Calculated properties

Task: estimate the GGA-PBE result for Na4I3Cl (Pm-3m).
Answer: mean electronic relative permittivity 3.107, long-wavelength refractive index (mean over directions) 1.763 and birefringence (extraordinary less ordinary index) 0.000

Task: estimate the GGA-PBEsol result for Al3SbAs2 (I-4m2, no. 119) (remark: doubtful).
Answer: mean electronic relative permittivity 10.72 and long-wavelength refractive index (mean over directions) 3.274